Computed values

HSE06 (partly with r2SCAN force constants) + T-matrix and Boltzmann transport run on cubic diamond (C), Ir_C, q = -1, defect density 1×10²⁰ cm⁻³, without phonon-carrier scattering (remark: the same calculation in r2SCAN missed its lab check on dopants that give free carriers; from a small supercell, whose images affect the defect strongly; the force constants are rough) finished: phonon thermal conductivity at 300 K with the defect's mass mismatch but unchanged force constants = 520 W m⁻¹ K⁻¹, κL (300 K, defect IFC perturbation only) = 607 W m⁻¹ K⁻¹
HSE06 (partly with r2SCAN force constants) + T-matrix and Boltzmann transport run on 4H-SiC in No. 186, Ag_Si, 4H phase, 1×10²⁰ defects/cm³ on Si h sites, -1 charge state, spin moment 2 μB each, excluding scattering by free carriers (remark: the same calculation in r2SCAN missed its lab check on dopants that give free carriers; the defect's scattering is probably a little low; leaves out scattering by the defect's spin or reorientation; may not be converged in the phonon mesh; rough, as its electronic state depends on the k-points; the force constants are rough) finished: lattice thermal conductivity perpendicular to the c axis at 300 K = 122 W m⁻¹ K⁻¹, κL ∥ c at 300 K = 113 W m⁻¹ K⁻¹
HSE06 (partly with r2SCAN force constants) + T-matrix and Boltzmann transport run on GaInZnO4 in No. 160, Al_i, ordered approximant, +3 charged defect, excl. free-carrier scattering, directional avg. (remark: the same calculation in r2SCAN missed its lab check on dopants that give free carriers; the defect's scattering is probably a little low; the real, disordered material conducts heat much less well) finished: phonon thermal conductivity at 300 K and a defect density of 1 × 10¹⁷ cm⁻³ = 24.6 W m⁻¹ K⁻¹, κL at 300 K with 1 × 10¹⁸ defects/cm³ = 24.3 W m⁻¹ K⁻¹, kL (300 K, defect conc. 1e19 cm⁻³) = 22.4 W m⁻¹ K⁻¹, lattice thermal conductivity κL (300 K, 1e20 defects/cm³) = 15.1 W m⁻¹ K⁻¹, phonon thermal conductivity at 300 K and a defect density of 1 × 10²¹ cm⁻³ = 6.94 W m⁻¹ K⁻¹
PBEsol (partly with r2SCAN force constants) + T-matrix and Boltzmann transport run on alpha-Ga2O3 in R-3c, W on Ga's site, charge +3, no free-carrier scattering, 1e20 defects/cm³, averaged over directions (remark: the same calculation in r2SCAN missed its lab check on dopants that give free carriers; the defect's scattering is probably a little low) finished: kL (T = 300 K, boundary scattering length 20 nm) = 4.76 W m⁻¹ K⁻¹, kL (T = 300 K, boundary scattering length 100 nm) = 6.72 W m⁻¹ K⁻¹, kL (T = 300 K, boundary scattering length 1000 nm) = 9.48 W m⁻¹ K⁻¹
PBEsol (partly with r2SCAN force constants) + T-matrix and Boltzmann transport run on zinc-blende BP in F-43m, interstitial Ta, charge +1, no free-carrier scattering (remark: the same calculation in r2SCAN missed its lab check on dopants that give free carriers; from a small supercell, whose images affect the defect strongly) finished: phonon thermal conductivity at 300 K and a defect density of 1 × 10¹⁷ cm⁻³ = 483 W m⁻¹ K⁻¹, κL at 300 K with 1 × 10¹⁸ defects/cm³ = 412 W m⁻¹ K⁻¹, kL (300 K, defect conc. 1e19 cm⁻³) = 232 W m⁻¹ K⁻¹, lattice thermal conductivity κL (300 K, 1e20 defects/cm³) = 74.8 W m⁻¹ K⁻¹
r2SCAN + T-matrix and Boltzmann transport run on wurtzite AlN, Cr_Al, neutral defect with 3 unpaired electrons, concentration 1 × 10²⁰ cm⁻³, directionally averaged (remark: this method missed its lab check; leaves out scattering by the defect's spin or reorientation) finished: phonon thermal conductivity at 300 K with the defect's mass mismatch but unchanged force constants = 242 W m⁻¹ K⁻¹, κL (300 K, defect IFC perturbation only) = 173 W m⁻¹ K⁻¹
PBEsol (partly with r2SCAN force constants) + T-matrix and Boltzmann transport run on rutile GeO2 in P42/mnm, W on Ge's site, charge +2, no free-carrier scattering, 1e20 defects/cm³, averaged over directions (remark: the same calculation in r2SCAN missed its lab check on dopants that give free carriers; the defect's scattering is probably a little low; rough, as a distortion around the defect is nearly unstable) finished: κL (300 K, defect IFC perturbation only) = 35.9 W m⁻¹ K⁻¹
r2SCAN + T-matrix and Boltzmann transport run on wurtzite GaN in P63mc, La on Ga's site, charge +1, 1 unpaired electron, no free-carrier scattering, averaged over directions (remark: this method missed its lab check on dopants that give free carriers; the defect's scattering is probably a little low; leaves out scattering by the defect's spin or reorientation; rough, as it's largely extrapolated to long waves; rough, as its electronic state depends on the k-points; sensitive to a small gap between the defect's levels) finished: phonon thermal conductivity at 300 K and a defect density of 1 × 10²¹ cm⁻³ = 17.8 W m⁻¹ K⁻¹